DFT results

Within r²SCAN, MgNi2In (P4/mmm) is found to have a Ni quadrupolar coupling constant CQ (absolute value) of 1.78 MHz, a highest nuclear quadrupole resonance frequency of nickel of 0.979 MHz, an EFG Vzz (In) of 4.26 ×10²¹ V/m², an asymmetry parameter η of the In EFG tensor of 0.00, an In quadrupolar coupling constant CQ (absolute value) of 79.6 MHz and a highest nuclear quadrupole resonance frequency of indium of 13.3 MHz.
Within r2SCAN+U, Ba₄Ta₃VO₁₂ (Im3̄m) is found to have a Ta quadrupolar coupling constant CQ (absolute value) of 2325 MHz, a highest nuclear quadrupole resonance frequency of tantalum of 498 MHz and an EFG Vzz (V) of 0.00 ×10²¹ V/m².
Within r2SCAN+rVV10, Cs₅SbO (Immm) is found to have an O quadrupolar coupling constant CQ (absolute value) of 1.13 MHz and a highest nuclear quadrupole resonance frequency of oxygen of 0.336 MHz.
Within r²SCAN, ZrTiCu₂Ge₄ (P4mm) is found to have a Ti quadrupolar coupling constant CQ (absolute value) of 8.00 MHz, a highest nuclear quadrupole resonance frequency of titanium of 1.71 MHz, an EFG Vzz (Cu) of 1.02 ×10²¹ V/m², an asymmetry parameter η of the Cu EFG tensor of 0.85, a Cu quadrupolar coupling constant CQ (absolute value) of 5.41 MHz and a highest nuclear quadrupole resonance frequency of copper of 3.01 MHz.
BaGeO₃ (P6̄2m) was studied in r²SCAN, where its Ge quadrupolar coupling constant CQ (absolute value) equals 66.7 MHz and its highest nuclear quadrupole resonance frequency of germanium equals 11.0 MHz.
Within r²SCAN, La₂NiPt₆Ge (C2/m) is found to have a Ni quadrupolar coupling constant CQ (absolute value) of 9.77 MHz, a highest nuclear quadrupole resonance frequency of nickel of 5.16 MHz, an EFG Vzz (Ge) of -9.39 ×10²¹ V/m², an asymmetry parameter η of the Ge EFG tensor of 0.07, a Ge quadrupolar coupling constant CQ (absolute value) of 44.5 MHz and a highest nuclear quadrupole resonance frequency of germanium of 7.42 MHz.
Within r2SCAN+rVV10, C₈H₈Br₂CoN₂S₂ (C2/c) is found to have a Co quadrupolar coupling constant CQ (absolute value) of 55.6 MHz, a highest nuclear quadrupole resonance frequency of cobalt of 10.9 MHz, an EFG Vzz (S) of 17.6 ×10²¹ V/m², an asymmetry parameter η of the S EFG tensor of 0.46, a S quadrupolar coupling constant CQ (absolute value) of 29.6 MHz and a highest nuclear quadrupole resonance frequency of sulfur of 15.3 MHz.
Within r²SCAN, V5MoSb2 (P-4m2) is found to have a Sb quadrupolar coupling constant CQ (absolute value) of 13.7 MHz and a highest nuclear quadrupole resonance frequency of antimony of 4.04 MHz.
Hf₂Mn₃Al (R3̄m) was studied in r²SCAN, where its Mn quadrupolar coupling constant CQ (absolute value) equals 25.9 MHz, its highest nuclear quadrupole resonance frequency of manganese equals 7.45 MHz, its EFG Vzz (Al) equals -1.01 ×10²¹ V/m², its asymmetry parameter η of the Al EFG tensor equals 0.13, its Al quadrupolar coupling constant CQ (absolute value) equals 3.58 MHz and its highest nuclear quadrupole resonance frequency of aluminum equals 1.07 MHz.
Within r²SCAN, Sr₃La (P6₃/mmc) is found to have a La quadrupolar coupling constant CQ (absolute value) of 10.2 MHz and a highest nuclear quadrupole resonance frequency of lanthanum of 2.19 MHz.
Within r2SCAN+rVV10, Pt2BrCl (R3m) is found to have a Cl quadrupolar coupling constant CQ (absolute value) of 6.72 MHz and a highest nuclear quadrupole resonance frequency of chlorine of 3.36 MHz.
K₂TiSi₃O₉ (P6₃/m) was studied in r²SCAN, where its Ti quadrupolar coupling constant CQ (absolute value) equals 5.41 MHz, its highest nuclear quadrupole resonance frequency of titanium equals 1.16 MHz, its EFG Vzz (Si) equals 3.36 ×10²¹ V/m² and its asymmetry parameter η of the Si EFG tensor equals 0.92.
Fr2Rb2CuO2 (C2/m) was studied in r2SCAN+rVV10, where its O quadrupolar coupling constant CQ (absolute value) equals 3.36 MHz and its highest nuclear quadrupole resonance frequency of oxygen equals 1.01 MHz.
Hf₂AsP (P6₃/mmc) was studied in r²SCAN, where its As quadrupolar coupling constant CQ (absolute value) equals 2.32 MHz, its highest nuclear quadrupole resonance frequency of arsenic equals 1.16 MHz, its EFG Vzz (P) equals 0.75 ×10²¹ V/m² and its asymmetry parameter η of the P EFG tensor equals 0.00.
RbAg₂Br₄ (P4₂/mmc) was studied in r2SCAN+rVV10, where its Br quadrupolar coupling constant CQ (absolute value) equals 161 MHz and its highest nuclear quadrupole resonance frequency of bromine equals 84.0 MHz.
Within r2SCAN+U, GeVO₄ (I4₁md) is found to have a V quadrupolar coupling constant CQ (absolute value) of 6.75 MHz and a highest nuclear quadrupole resonance frequency of vanadium of 1.42 MHz.
RbBCl₃ (Pnnm) was studied in r2SCAN+rVV10, where its B quadrupolar coupling constant CQ (absolute value) equals 2.46 MHz and its highest nuclear quadrupole resonance frequency of boron equals 1.23 MHz.
Ca₂Ga₂SiO₆(OH)₂ (I4̄2m) was studied in r²SCAN, where its Ga quadrupolar coupling constant CQ (absolute value) equals 15.4 MHz, its highest nuclear quadrupole resonance frequency of gallium equals 8.32 MHz, its EFG Vzz (H) equals 4.58 ×10²¹ V/m², its asymmetry parameter η of the H EFG tensor equals 0.00, its H quadrupolar coupling constant CQ (absolute value) equals 0.316 MHz and its highest nuclear quadrupole resonance frequency of hydrogen equals 0.237 MHz.
Within r²SCAN, YbNi₄As₂ (P4₂/mnm) is found to have an As quadrupolar coupling constant CQ (absolute value) of 45.6 MHz and a highest nuclear quadrupole resonance frequency of arsenic of 24.6 MHz.
Within r²SCAN, PrCu₂Ge₂ (I4/mmm) is found to have a Ge quadrupolar coupling constant CQ (absolute value) of 33.2 MHz and a highest nuclear quadrupole resonance frequency of germanium of 5.53 MHz.
ZrCrP (I4/mmm) was studied in r²SCAN, where its Cr quadrupolar coupling constant CQ (absolute value) equals 21.6 MHz, its highest nuclear quadrupole resonance frequency of chromium equals 11.3 MHz, its EFG Vzz (P) equals 1.02 ×10²¹ V/m² and its asymmetry parameter η of the P EFG tensor equals 0.00.
RbNaAg₂Br₄ (I222) was studied in r2SCAN+rVV10, where its Na quadrupolar coupling constant CQ (absolute value) equals 0.618 MHz, its highest nuclear quadrupole resonance frequency of sodium equals 0.347 MHz, its EFG Vzz (Ag) equals -14.1 ×10²¹ V/m², its asymmetry parameter η of the Ag EFG tensor equals 0.41, its EFG Vzz (Br) equals 21.9 ×10²¹ V/m² and its asymmetry parameter η of the Br EFG tensor equals 0.16.
Within r2SCAN+U, MgMnFeO₄ (P4₁22) is found to have a Mn quadrupolar coupling constant CQ (absolute value) of 32.6 MHz, a highest nuclear quadrupole resonance frequency of manganese of 9.34 MHz, an EFG Vzz (Fe) of 5.35 ×10²¹ V/m² and an asymmetry parameter η of the Fe EFG tensor of 0.64.
NaCaBr₃ (R3̄) was studied in r2SCAN+rVV10, where its Ca quadrupolar coupling constant CQ (absolute value) equals 0.179 MHz, its highest nuclear quadrupole resonance frequency of calcium equals 0.038 MHz, its EFG Vzz (Br) equals -6.60 ×10²¹ V/m², its asymmetry parameter η of the Br EFG tensor equals 0.21, its Br quadrupolar coupling constant CQ (absolute value) equals 49.3 MHz and its highest nuclear quadrupole resonance frequency of bromine equals 24.8 MHz.